Computed values

Co3AgAl4 [P4/mmm], at 1.5 GPa
functional: DFT-r2SCAN
change in volume: -0.954 %

In₃Ga₃NP₄As [P1], -0.75% biaxial strain in the (010) plane
functional: DFT-HSE06
lattice constant a: 6.698 Å
lattice constant b: 6.795 Å
lattice constant c: 7.473 Å
density: 5.002 g/cm³
mean distance to the nearest neighbour: 2.247 Å
shortest distance from Ga to its first shell of neighbours: 1.958 Å

HfW₂S₈ [P3̄m1]
functional: HSE06+D3
remark: doubtful: it relaxed to a cell whose proportions differ from the given one's by over 8%
volume: 27 Å³/atom

α′-Ag₃In [Pm3̄m]
functional: DFT-HSE06
density of states within about 0.2 eV of the Fermi level: 0.253 states/eV per atom
mean Fermi velocity: 14.53 10⁵ m/s

CdGaSbSe [R3m]
functional: PET-OMat-S (machine-learned potential)
formation energy: -0.4 eV/atom

Ag₁₃In₃ [Amm2], +1% uniaxial strain along [100]
functional: r²SCAN+SOC
density of states within about 0.4 eV of the Fermi level: 0.283 states/eV per atom

GeSb₄S₇ [P3̄m1], -0.75% biaxial strain in the (0001) plane
functional: EV93
hole mass (harmonic mean over directions): 0.510 m_e

LuFeSi [P4/nmm]
functional: DFT-r2SCAN
remark: without LO-TO splitting
highest zone-center phonon: 395 cm-1

Ni3AgSn2Sb [Cm], at 8 GPa
functional: DFT-r2SCAN
lattice constant a: 11.80 Å
lattice constant b: 4.055 Å
lattice constant c: 4.964 Å
density: 9.411 g/cm³
mean distance to the nearest neighbour: 2.494 Å
shortest distance from Ni to its first shell of neighbours: 2.449 Å

Hf₂MnCo₃ [R3̄m], -0.5% biaxial strain in the (0001) plane
functional: DFT-r2SCAN
calculated band gap: 0.0 eV

Nb₃Ru₆Ti₂Al [Immm]
functional: MACE-MPA-0 (machine-learned potential)
formation energy: -0.5 eV/atom

FeTi₂Si₂ [C2/m]
functional: r²SCAN+rVV10
remark: doubtful: it includes the strain energy of another functional's geometry
formation energy: -0.7 eV/atom